Calculations on monoclinic ordered WVS3.5Se0.5 (space group Pm) (keeping the W2Mo2S7Se lattice) with PBE+D3(BJ) yield an average nearest-neighbor distance of 2.371 Å and an average V-site bond length (6 nearest neighbors) of 2.366 Å. Calculations on beta-N2SZr2 (shear strain of +1.5% between the [1-100] and [11-20] directions) with DFT (LDA) yield an average nearest-neighbor distance of 2.235 Å, a shortest N–neighbor distance in the first coordination shell of 2.103 Å and a distance from nitrogen to the furthest atom in its first coordination sphere of 2.161 Å. With DFT-PBE, we obtain for cubic Cu3TaSe4 (copper tantalum selenide) (space group P-43m) (keeping the Cu3TaS4 lattice) an average nearest-neighbor distance of 2.431 Å and an average Se-site bond length (4 nearest neighbors) of 2.436 Å. With DFT-PBE, we obtain for tetragonal SnF2 (tin difluoride) (space group P4_12_12) (under uniaxial strain of +1.6% in the [100] direction, other dimensions fixed) an average nearest-neighbor distance of 2.118 Å, a shortest Sn–neighbor distance in the first coordination shell of 2.118 Å and a distance from tin to the furthest atom in its first coordination sphere of 2.372 Å. With DFT-r2SCAN, we obtain for Hf2Nb2CN3 (space group Pm) (+1.5% biaxial strain in the (001) plane, other dimensions held) an average nearest-neighbor distance of 2.216 Å, a shortest N–neighbor distance in the first coordination shell of 2.219 Å and a distance from nitrogen to the furthest atom in its first coordination sphere of 2.478 Å. Calculations on trigonal Ag3O2Rb (space group P-3m1) (keeping the CsAg3O2 lattice) with DFT-PBE yield an average nearest-neighbor distance of 2.356 Å and an average Rb-site bond length (18 nearest neighbors) of 3.934 Å. With DFT-r2SCAN, we obtain for orthorhombic ordered Hf2.5Zr2.5Pt3 (space group Amm2) ((001) plane strained biaxially by +1.5%, remaining dimensions unchanged) an average nearest-neighbor distance of 2.788 Å, a shortest Zr–neighbor distance in the first coordination shell of 2.705 Å and a distance from zirconium to the furthest atom in its first coordination sphere of 3.484 Å. With DFT-PBE, we obtain for cubic spinel cadmium indium oxide (keeping the ZnIn2O4 lattice) an average nearest-neighbor distance of 2.153 Å and an average Cd-site bond length (4 nearest neighbors) of 2.150 Å.